crystal	system	method	remark	result
hydroxylated α-Al2O3(0001), with 15.3 bridging OH per nm²	Ta atom (in C12H29N3Ta; bonded to 3 N, and to 3 O of the surface) of the adsorbed product of the step O-H* + Ta(NtBu)(NEt2)3 → O-Ta(NtBu)(NEt2)2* + HNEt2, coverage 0.73 per nm²	HSE06 ΔSCF on r2SCAN+rVV10 geometries	its lab check passed, but had no case like this; its calibration, in a metal, may not carry over; the product may have lower forms; less sure for a transition metal in a compound	E_B(Ta 4f7/2) (adsorbate-free surface E_vac = 0, calibrated to one experimental line) 28.21 eV
bare Ta(110)	surface Ta atom (bonded to 10 Ta, and to 2 Cl and Si of the adsorbate; 0.2 Å above the adsorbate-free surface's top heavy atom; one of 3 alike) beside reacted Si2Cl6 (split into ClSi (on Ta), 5 × Cl (on Ta) and Si (on Ta)), coverage 0.81 per nm²	r2SCAN ΔSCF on r2SCAN+rVV10 geometries	its lab check passed, but had no case like this; other products may be lower	E_B(Ta 4f7/2) (E_F = 0, calibrated to one experimental line) 22.42 eV; E_B(Ta 4f7/2) − E_B(substrate Ta 4f7/2) 0.85 eV; initial-state term of ΔE_B(Ta 4f7/2) relative to the substrate line 0.92 eV; relaxation contribution to the Ta 4f7/2 chemical shift with respect to the substrate peak -0.07 eV